Simulation summary

bare (0001)-oriented ruthenium surface, surface Ru atom (bonded to H and 9 Ru; level with the adsorbate-free surface's top heavy atom) beside intact adsorbed Pt(MeCp)Me3, adsorbate coverage of 0.99 per nm²
functional: r²SCAN ΔSCF on r²SCAN+rVV10 geometries
remark: its lab check passed, but had no case like this; partly dissociated, with a bond stretched by over 18%; at best metastable, as a reacted form is lower
Ru 3d5/2 core-level binding energy relative to EF (calibrated against one experimental peak): 279.69 eV
Ru 3d5/2 binding energy shift relative to the substrate peak: -0.31 eV
initial-state component of the Ru 3d5/2 binding energy shift with respect to the substrate line: -0.26 eV
Ru 3d5/2 XPS shift due to final-state effects, measured from the substrate's own peak: -0.05 eV